Within HSE06, a carbon dopant on an oxygen site in bixbyite scandium oxide (remark: a charge may not be stable) is found to have an E_ZPL (electron capture, initial charge +3) of 2.92 eV, a Franck–Condon shift for electron capture at charge +3 of 1.99 eV, a photoluminescence peak energy for radiative recombination of a conduction-band electron with the defect in charge state +3 of 0.93 eV and an emission bandwidth at 300 K for electron capture by a center of charge +3 of 0.81 eV.
the gas-phase reaction Ir(acac)(CO)2 → Ir(acac)(CO) + CO (acac: acetylacetonate) was studied in r2SCAN+rVV10//PBE0-D3(BJ) (remark: not checked against measurements), where its enthalpy change for the reaction at 298 K equals 311.2 kJ mol⁻¹.
Within transition-state theory on ωB97M(2)//PBE0-D3(BJ), the gas-phase reaction Li(OMe) → LiH + HCHO (remark: not checked against measurements; the saddle lies below the separated products) is found to have a log10 of the first-order rate coefficient at the high-pressure limit, in s⁻¹, at 200 °C of -7.6, a log10 of the first-order rate coefficient at the high-pressure limit, in s⁻¹, at 300 °C of -3.2 and a log10 of the first-order rate coefficient at the high-pressure limit, in s⁻¹, at 400 °C of -0.2.
Within r2SCAN-D4//ωB97X-D3(BJ), the gas-phase reaction RuCp2 + Si(CH3)(OSiH3)3 → Ru(CH3)Cp + Si(OSiH3)3(cyclo[CHCHCHCHCH]) (second reactant: a molecular model of a methyl; surface modeled: a low-k organosilicate) (remark: not checked against measurements; the saddle lies below the separated products; another of the model's groups binds in the highest saddle, which may lie too low; part of the path wasn't followed, so the barrier may be higher) is found to have an activation enthalpy at 298 K relative to the separated reactants on the singlet surface of 320.9 kJ mol⁻¹.
an C guest atom in an interstitial hole of the asymmetric 70° (10 -6 -4 1)/(8 -6 -2 -9) grain boundary of A3 (hcp) Ru (ML-potential energy ranking 1 of 94 (1 = lowest energy), solute loading 0.99 atoms per nm²) was studied in r²SCAN (remark: not checked against measurements), where its impurity segregation energy from the most stable site in the ruthenium bulk (negative if the impurity is bound) equals -1.53 eV.
Within r2SCAN+SOC, FeB-type hafnium monosilicide (Pnma) (remark: not checked against measurements) is found to have a spin-summed Fermi surface area of 7.61 Å⁻², a v_F (Fermi-surface average) of 4.94 ×10⁵ m/s and a N(E_F) of 0.172 states/(eV atom).
a free-standing (111) film of 2 cation layers cut from polar orthorhombic (Pca21) HfO2 (polar axis c, with 1 × (F⁻ added on the positive face and O replaced by F on the negative face) per 45 Å² cell) was studied in r2SCAN on r2SCAN+rVV10 geometries (remark: not checked against measurements), where its specific surface energy (mean of both faces, relative to the crystal and free HF and H2O at 0 K) equals 0.9 J/m², its total energy referenced to the monoclinic (P21/c) bulk crystal and isolated HF and H2O at T = 0 K equals 660.9 meV per cation, its energy of the parent bulk crystal relative to the bulk monoclinic (P21/c) phase equals 61.7 meV per cation, its surface charge-pair formation energy E_f with respect to the clean film (per pair, HF in, H2O out, favorable if negative) equals -2.847 eV and its vacuum level of the positively polarized surface relative to the negatively polarized surface equals 0.63 eV.
interstitial H in amorphous In-Ga oxide (In:Ga = 1:1) (180-atom sample no. 4) was studied in r2SCAN + transition-state theory (remark: a learned potential made the glass; the activation energy is too high, to judge by measurements), where its lg(D / cm² s⁻¹) at 100 °C, Fermi level at E_C, with trapping at charge -1 equals -18.0, its lg(D / cm² s⁻¹) at 200 °C, Fermi level at E_C, with trapping at charge -1 equals -14.5, its lg(D / cm² s⁻¹) at 300 °C, Fermi level at E_C, with trapping at charge -1 equals -12.2 and its lg(D / cm² s⁻¹) at 400 °C, Fermi level at E_C, with trapping at charge -1 equals -10.7.